First-principles data

Li2GaAlO4 (space group I-4) / DFT-PBEsol / static εr: 6.4
Al4SnSiTe2 (space group I-4, #82) / DFT-PBEsol (remark: doubtful) / static εr: 14.7